Computed values

Compound; System; Method; Remark; s-orbital spin population in the atom's PAW sphere [electrons]; α minus β p-electron population in the atom's PAW sphere [electrons]
amorphous InGaZnO4 of low density (5.24 g/cm³); "O atom (neighbours Ga at 1.82 Å (which has 4 O), Zn at 1.90 Å (4 O), In at 2.15 Å (5 O); 2.56 Å from the defect) at interstitial H (charge 0; as H on metal; nearest metals Zn at 1.8 Å, In at 2.7 Å, In at 3.0 Å, Zn at 3.4 Å and Zn at 3.5 Å)"; DFT (r2SCAN); "a learned potential made the glass; this form is never the stable one in HSE06"; 0.005; 0.084